HSE06 run on FePt2Mn6 (space group C2/m) (remark: not the ground state) finished: calculated energy gap = 0.00 eV
PBEsol run on ScCsTe2O8 (space group P-3m1) finished: electron effective mass = 0.56 m₀
BEEF-vdW run on manganese nickel zinc carbide Mn₂NiZnC (space group #123), ↑↑ spin arrangement finished: maximum spin magnetic moment on a single atom = 2.246 Bohr magnetons
PET-OMAD-S (machine-learned potential) run on titanium cobalt platinum silicide Ti₃CoPt₂Si₃ (space group #156), +2% (0001) biaxial strain, out-of-plane dimension fixed finished: strain-induced change in total energy = 12.45 meV/atom, average in-plane normal stress (+ tensile, − compressive) = 6.054 GPa
PBEsol run on KSrGeO3F (space group P-6m2) finished: minimum optical phonon frequency ω_min at the Γ point (imaginary modes negative) = -151.2 cm-1, average high-frequency dielectric constant = 2.649, isotropically averaged refractive index n(λ → ∞) = 1.628
PET-OMat-S+D3(BJ) (machine-learned potential) run on C₁₄H₁₆N₂Se₆ (space group #2), at 4 GPa finished: cell volume per atom = 9.9 Å^3/atom
PBEsol run on tin germanide Sn₇Ge₅ (space group #8) finished: cell volume per atom = 23.2 Å^3/atom
rSCAN run on CoNiIn₂ intermetallic (space group #156), cell parameters taken from AgNiIn₂ finished: density of states within about 0.2 eV of the Fermi energy = 0.605 states/eV per atom, spin polarisation of the electronic states near the Fermi level = -47.97 %, maximum spin magnetic moment on a single atom = 2.057 Bohr magnetons
PBEsol run on SrAg6F8 (space group R-3) (remark: doubtful: it relaxed to a cell whose proportions differ from the given one's by over 8%) finished: ΔH_f = -1.47 eV/atom
LDA run on Na4SrTe2F2 (space group P4/mmm), at 4 GPa (remark: doubtful: the gap is so narrow that the bands may be crossed or inverted) finished: calculated minimum direct band gap = 0.177 eV
SOGGA run on RhCo₇ intermetallic (space group #225), +1.5% biaxial strain parallel to (001) finished: magnetic moment per atom = 1.57 Bohr magnetons per atom
MACE-MPA-0 (machine-learned potential) run on silver gold strontium oxide AgAuSrO₂ (space group #15) finished: cell volume per atom = 17.8 Å^3/atom